- Al$_{3}$Pd$_{2}$ in P-3m1, free-standing 1.2 nm diameter [2-1-10] nanowire, modeled as a periodic Al$_{18}$Pd$_{12}$ cell of 30 atoms: RPBE on rescaled r²SCAN geometries DOS at E$_{F}$ 0.399 states/(eV atom)
- iridium in Fm-3m, randomly placed Hf atoms on Ir sites, 2.9 defects per 100 lattice sites: DFT-PBEsol DOS at E$_{F}$ 0.88 states/(eV atom)
- elemental tantalum in Im-3m, randomly placed interstitial F atoms, 12.0 defects per 100 lattice sites: r²SCAN on PBEsol geometries (remark: not fully relaxed) DOS at E$_{F}$ 0.82 states/(eV atom)
- aluminium in Fm-3m, randomly placed Mo atoms on Al sites, 12.0 defects per 100 lattice sites: LDA on PBEsol geometries DOS at E$_{F}$ 0.44 states/(eV atom)
- diplatinum silicide in I4/mmm, free-standing 0.2 nm thick (112) film, thickness of 1 atomic plane: DFT-r2SCAN DOS at E$_{F}$ 0.376 states/(eV atom)
- OsAl in Pm-3m, free-standing 1.82 nm thick (111) film, 21 atomic layers, both faces Al-terminated: DFT-r2SCAN DOS at E$_{F}$ 0.744 states/(eV atom)
- copper dialuminide in I4/mcm, free-standing 1.1 nm thick (100) film, atomic layers: 11, termination: Al on both faces, as-cut spacing to next Al layer: 1.09 Å, adsorbate: ordered F on top face, coverage: 3.5 atoms/nm²: DFT-r2SCAN (remark: partly reconstructed from the ideal cut) Fermi-level DOS normalized per conductor atom 0.342 states/(eV atom)
- IrAl$_{3}$ in P6$_{3}$/mmc, free-standing 1.49 nm thick (11-20) film, 7-layer slab: RPBE on rescaled r²SCAN geometries DOS at E$_{F}$ 0.192 states/(eV atom)
- triniobium aluminide in Pm-3n, free-standing 0.92 nm diameter [110] nanowire, modeled as a periodic Al$_{7}$Nb$_{21}$ cell of 28 atoms: PBEsol + non-self-consistent spin-orbit coupling on rescaled r²SCAN geometries (remark: functionals differ widely on its moments; run without spin, though it may be magnetic) DOS at E$_{F}$ 0.983 states/(eV atom)
- Mo in Im-3m, randomly placed Ta atoms on Mo sites, 25.0 per 100 lattice sites: r²SCAN on PBEsol geometries DOS at E$_{F}$ 0.44 states/(eV atom)
- RuAl in Pm-3m, randomly placed Ar atoms on Ru sites, 2.8 per 100 lattice sites, or 6% of the Ru sites: LDA on PBEsol geometries DOS at E$_{F}$ 0.75 states/(eV atom)